DFT results

Ti2NbCo6Pt3 (Pm), Cu substituting for Pt (next to 8 Co, 2 Nb and 2 Ti), 1 in 6
functional: MACE-MPA-0 (machine-learned potential)
substitution energy: 1.36 eV

Al₅As₄Bi (I4̄, no. 82)
functional: HSE06
lattice constant a: 9.168 Å
lattice constant c: 5.805 Å
density: 4.380 g/cm³
mean distance to the nearest neighbour: 2.486 Å
mean distance from Bi to its 4 nearest neighbours: 2.688 Å